First-principles data

## neutral loss of CO on electron ionization of gaseous GeCl2(CO) (products: GeCl2⁺ + CO + 2 e⁻)
PBE0-D3(BJ)//ωB97X-D3(BJ) results
remark: not checked against measurements
thermochemical threshold energy at 0 K: 10.19 eV

## gas-phase dissociative ionization e⁻ + CH3C≡CH → CH3CC + H⁺ + 2 e⁻, parent molecule: propyne
B2GP-PLYP-D3(BJ)//ωB97X-D3(BJ) results
remark: this method's mean absolute error is over its lab check's limit
thermochemical threshold energy at 0 K: 19.32 eV

## the gas-phase dissociative electron attachment e⁻ + SiCl → Si + Cl⁻
PBE0-D3(BJ)//ωB97X-D3(BJ) results
remark: not checked against measurements
thermochemical threshold energy at 0 K: 0.90 eV

## the gas-phase dissociative electron attachment e⁻ + GaMe2(GeH3) → GaMe(GeH3)⁻ + CH3
CCSD(T)//ωB97X-D3(BJ) results
remark: not checked against measurements
thermochemical threshold energy at 0 K: 1.53 eV

## electron-attachment-induced cleavage of vapor-phase RuBr3 into neutral RuBr2 and the atomic bromine anion
ωB97M-V//ωB97X-D3(BJ) results
remark: not checked against measurements
thermochemical threshold energy at 0 K: -1.46 eV

## gas-phase dissociative electron attachment e⁻ + Si(O)HMe → SiHMe⁻ + O
ωB97M-V//ωB97X-D3(BJ) results
remark: not checked against measurements
thermochemical threshold energy at 0 K: 5.80 eV

## gas-phase dissociative ionization e⁻ + nPrCHO → CH2CH2CHO + CH3⁺ + 2 e⁻, parent molecule: butanal
CCSD(T)//ωB97X-D3(BJ) results
thermochemical threshold energy at 0 K: 13.57 eV

## gas-phase dissociative electron attachment e⁻ + TeMe(SiH3) → Te(SiH3)⁻ + CH3
ωB97M-V//ωB97X-D3(BJ) results
remark: not checked against measurements
thermochemical threshold energy at 0 K: -0.16 eV

## the gas-phase dissociative ionization e⁻ + AlHFCl → AlFCl + H⁺ + 2 e⁻
ωB97M-V//ωB97X-D3(BJ) results
remark: not checked against measurements
thermochemical threshold energy at 0 K: 17.11 eV

## gas-phase ion-pair formation e⁻ + CH2NH2 → CH2=NH⁺ + H⁻ + e⁻, parent molecule: aminomethyl radical
PBE0-D3(BJ)//ωB97X-D3(BJ) results
remark: not checked against measurements
thermochemical threshold energy at 0 K: 10.86 eV

## gas-phase electron–IrF2(NH2) collision process yielding the IrF(NH2)⁺ fragment ion, a neutral F atom and 2 free electrons
ωB97M-V//ωB97X-D3(BJ) results
remark: not checked against measurements
thermochemical threshold energy at 0 K: 12.79 eV

## gas-phase dissociative electron attachment e⁻ + GeH(NMe2) → Ge(NMe2)⁻ + H
PBE0-D3(BJ)//ωB97X-D3(BJ) results
remark: not checked against measurements; a ground state's spin is unsure
thermochemical threshold energy at 0 K: 2.45 eV

## the gas-phase dissociative electron attachment e⁻ + YMeCl2 → YMeCl + Cl⁻
r2SCAN-D4//ωB97X-D3(BJ) results
remark: not checked against measurements
thermochemical threshold energy at 0 K: 1.75 eV

## the gas-phase dissociative ionization e⁻ + SnCl2(CO) → SnCl2⁺ + CO + 2 e⁻
CCSD(T)//ωB97X-D3(BJ) results
remark: not checked against measurements
thermochemical threshold energy at 0 K: 10.16 eV

## electron-attachment-induced cleavage of vapor-phase MoOClI into neutral MoOCl and the atomic iodine anion
r2SCAN-D4//ωB97X-D3(BJ) results
remark: not checked against measurements
thermochemical threshold energy at 0 K: 0.12 eV

## gas-phase dissociative ionization e⁻ + GaMe2(nPr) → GaMe2⁺ + nPr + 2 e⁻
PBE0-D3(BJ)//ωB97X-D3(BJ) results
remark: not checked against measurements
thermochemical threshold energy at 0 K: 8.84 eV

## gas-phase dissociative electron attachment e⁻ + IrMe(CO) → Ir(CO)⁻ + CH3
ωB97M-V//ωB97X-D3(BJ) results
remark: not checked against measurements; unsure, as CCSD(T) disagrees
thermochemical threshold energy at 0 K: 1.35 eV

## gas-phase ion-pair formation e⁻ + HfEtCl2 → HfEtCl⁺ (rearranged) + Cl⁻ + e⁻
ωB97M-V//ωB97X-D3(BJ) results
remark: not checked against measurements
thermochemical threshold energy at 0 K: 8.22 eV

## gas-phase electron–CClBrI2 collision process yielding the CClI2⁺ fragment ion, a neutral Br atom and 2 free electrons
CCSD(T)//ωB97X-D3(BJ) results
thermochemical threshold energy at 0 K: 9.80 eV

## the gas-phase ion-pair formation e⁻ + BEtCl → BCl⁻ + C2H5⁺ + e⁻
PBE0-D3(BJ)//ωB97X-D3(BJ) results
remark: not checked against measurements
thermochemical threshold energy at 0 K: 10.90 eV

## gas-phase dissociative electron attachment e⁻ + PH(tBu) → PH + tBu⁻
PBE0-D3(BJ)//ωB97X-D3(BJ) results
remark: not checked against measurements
thermochemical threshold energy at 0 K: 2.73 eV

## gas-phase reaction e + SnCl2(C2H4) → SnCl(C2H4) + Cl⁺ + 2e
ωB97M-V//ωB97X-D3(BJ) results
remark: not checked against measurements
thermochemical threshold energy at 0 K: 16.77 eV

## the gas-phase dissociative electron attachment e⁻ + InH2(NMe2) → InH(NMe2) + H⁻
CCSD(T)//ωB97X-D3(BJ) results
remark: not checked against measurements
thermochemical threshold energy at 0 K: 2.35 eV

## the gas-phase ion-pair formation e⁻ + LaCl3(OH2) → LaCl3⁻ + H2O⁺ + e⁻
r2SCAN-D4//ωB97X-D3(BJ) results
remark: not checked against measurements
thermochemical threshold energy at 0 K: 11.84 eV